DFT results

crystal  case  functional  remark  binding energy per atom against isolated adatoms (positive if bound) [eV]
Ti_2/m-HfO$_{2}$($\bar{1}$11) with 2.3 terminal OH/nm² and 2.3 bridging OH/nm²  lowest-energy isomer located, incl. any surface reaction  GGA-PBEsol  the same calculation in r2SCAN+rVV10 missed its lab check; may include a change of the surface itself; it reacts with the surface, and a lower structure may well be missing  1.04